Computed values

formula; space group; method; bulk modulus B [GPa]
orthorhombic ordered Sr0.5Ca0.5AuAs; Imm2; optPBE-vdW; 58
trigonal TiTaSi3C5; P3m1; HSE06 hybrid DFT; 210
orthorhombic ordered Mo0.25W0.75N; Amm2; DFT (PBEsol); 395
tetragonal ordered NaBa0.5Sr0.5Sb; P-4m2; N12; 23
Zn6HgSe3Te4; R3m; MACE-MPA-0 (machine-learned potential); 46
rhombohedral SrZnC2O6; R-3; BLYP; 76
monoclinic CuAu3Ag8; C2/m; EAM (force field); 122
Rb2AcYTe4; P2/m; SevenNet-l3i5 (machine-learned potential); 22
BaAlGaO4; P1; SevenNet-0 (machine-learned potential); 72
AgInTe2O8; C2/m; SevenNet-0 (machine-learned potential); 24
BaLi2Se2; I4/mmm; DFT (PBEsol); 41
hexagonal Ta5VN6; P-6; DFT (PBEsol); 318